Within HSE06 on r²SCAN geometries, an O atom (bonded to 2 In and 1 Ga; 2.95 Å from the defect) at an O vacancy holding two H (charge +2; as one H on metal and a hydroxyl; the missing O was bonded to 3 In and 1 Zn; nearest metals Zn at 1.7 Å, In at 2.2 Å, In at 2.3 Å, In at 2.5 Å and Zn at 3.0 Å) in amorphous InGaZnO4 (remark: such values missed their lab check; a learned potential made the glass) is found to have a C_Q(¹⁷O) of 4.52 MHz.

An O atom (bonded to 3 In; to 3 In and 1 Ga without the defect; 2.86 Å from the defect) at an O vacancy (charge +2; the missing O was bonded to 2 In and 2 Zn; nearest metals In at 2.4 Å, Zn at 2.7 Å, In at 2.8 Å, Zn at 3.2 Å and In at 3.6 Å) in amorphous mixed oxide of indium, gallium and zinc in the atomic proportions 2:1:2 was studied in r²SCAN (remark: such values missed their lab check; a learned potential made the glass; includes a lasting rearrangement of the glass), where its C_Q(¹⁷O) equals 4.31 MHz and its EFG asymmetry parameter η equals 0.55.

Within HSE06 on r²SCAN geometries, an O atom (bonded to 4 In; to 3 In without the defect; 3.28 Å from the defect) at an O vacancy (charge 0; the missing O was bonded to 3 In; nearest metals In at 1.6 Å, In at 2.0 Å, In at 2.2 Å, Ga at 3.0 Å and Zn at 3.2 Å) in amorphous mixed oxide of indium, gallium and zinc in the atomic proportions 4:2:3 (remark: such values missed their lab check; a learned potential made the glass) is found to have a C_Q(¹⁷O) of 2.55 MHz.